Calculated properties

Q: What does HSE06 on r2SCAN geometries give for an In atom (bonded to 5 O and 1 H; to 6 O without the defect; 1.90 Å from the defect) at an O vacancy holding two H (charge 0; as two H on metals; the missing O was bonded to 3 In and 1 Zn; nearest metals Zn at 1.9 Å, In at 2.2 Å, In at 2.2 Å, In at 2.3 Å and Zn at 3.0 Å) in amorphous InGaZnO4 (remark: such values missed their lab check, which had only other elements; a learned potential made the glass)?
A: The ¹¹⁵In quadrupolar coupling constant C_Q is -147 MHz.